crystal; symmetry; case; theory; result
VTiSe₃; R-3, No. 148; -; r2SCAN shifted to the HSE06 gap; "static refractive index n(0) 4.29; high-frequency dielectric constant 18.4; index of refraction n for 589 nm light 3.06; long-wavelength refractive-index anisotropy 0.134; birefringence at a wavelength of 589 nm 0.640; direct absorption edge (α = 1 μm⁻¹) 1.02 eV"
C₆H₄KN₃O₃S; P2₁2₁2₁, No. 19; -; r2SCAN+rVV10; "bulk-to-shear modulus ratio 1.94; longitudinal acoustic velocity 4.27 km s⁻¹; transverse sound velocity 2.36 km s⁻¹; v_m 2.63 km s⁻¹; Debye characteristic temperature 350 K; glass limit of κ_lat 1.0 W/(m K)"
InRh₃La₂Ge₄; P-4m2, No. 115; -; DFT (r2SCAN); "volume-normalised absorption cross-section of a small spherical particle in water over 400–700 nm 18 μm²/μm³; volume-normalised absorption cross-section of a small spherical particle in water over 700–1350 nm 7.4 μm²/μm³"
C₅H₅BrN₂; P2₁/c, No. 14; -; r2SCAN+rVV10; "rigidity modulus 4.6 GPa; modulus of elasticity 12.3 GPa; Poisson's ratio 0.33; crystal density 2.04 g/cm3; B 11.8 GPa; elastic anisotropy (universal index) 4.0"
CaHfO3; R-3c; -; DFT (r2SCAN); m_e* 0.72 m_e
SnZrS₄; Pmn2₁, No. 31; -; hybrid DFT (HSE06); calculated energy gap 0.93 eV
MnBi₂F₈; C2/m, No. 12; -; r2SCAN+U; m_e* 0.82 m_e
Ga₄Zn₂Ag₃; P3m1, No. 156; -; DFT (r2SCAN); "average Bader volume per Ag atom 17.9 Å3; average Bader volume per Zn atom 15.4 Å3; average Bader volume per Ga atom 17.0 Å3"
SnMnCs₂Cl₆; Fm-3m, No. 225; 119Sn Mössbauer spectrum; r2SCAN+rVV10; "isomeric shift of Sn referred to CaSnO₃ or SnO₂ 4.32 mm/s; Sn quadrupole splitting 0.02 mm/s; electric field gradient V_zz at Sn -0.27 ×10²¹ V/m²; η_Q(Sn) 0.00"
Ba₃Te₃O₈Br₂; Pnma, No. 62; -; r2SCAN with spin–orbit coupling; electronic band gap at the r2SCAN+SOC level 3.72 eV
Na3La2AcSe6; C2/m; -; r2SCAN+rVV10; ΔE(VB1–VB2) 0.04 eV
Zn₂Rh₂Sr; I4/mmm, No. 139; -; DFT (r2SCAN); "single-crystal elastic constant C11 126 GPa; single-crystal elastic constant C12 50.2 GPa; single-crystal elastic constant C13 87.5 GPa; single-crystal elastic constant C33 140 GPa; single-crystal elastic constant C44 25.1 GPa; single-crystal elastic constant C66 32.0 GPa"
Sr2Mn(PO4)(P2O7); P21/c; -; r2SCAN+U; V/N 12.7 A^3/atom
Ca2CuRhN2; Pmmm; -; DFT (r2SCAN); "CIELAB lightness L* 69; a* 1; colour coordinate b* 8; C*_ab 8"
AsI; C2/m, No. 12; -; r2SCAN+rVV10; calculated direct band gap with SOC 0.88 eV
Ir₅RuCr₂; Amm2, No. 38; -; DFT (r2SCAN); "magnetization 0.16 T; spin polarization P at the Fermi energy 16 %"